crystal  symmetry  case  method  remark  result
B-tantalum pentoxide  -  As substituting for O (As_O), 8f Wyckoff site, 2 Ta neighbours, mean distance 1.92 Å  r2SCAN with HSE06 band edges  such peaks were too low in GaN; this method missed its lab check on levels  photoluminescence peak energy for radiative recombination of a valence-band hole with the defect in charge state -1 2.73 eV
2H-molybdenum disulfide  P6_3/mmc  Zn interstitial (Zn_i)  r2SCAN+rVV10 with HSE06 band edges  a lower state may be missing; such peaks were too low in GaN  photoluminescence peak energy for radiative recombination of a valence-band hole with the defect in charge state 0 0.83 eV
zinc-blende GeSi  F-43m  Gd on Si's site  r2SCAN with HSE06 band edges  not converged with the cell's size; a charge may not be stable; such peaks were too low in GaN; this method missed its lab check on levels  vertical emission energy for radiative electron capture by the 0 state 0.35 eV
rhombohedral yttrium oxyfluoride  -  Ga substituting for Y (Ga_Y)  r2SCAN with HSE06 band edges  such peaks were too low in GaN  photoluminescence peak energy for radiative recombination of a valence-band hole with the defect in charge state -2 3.03 eV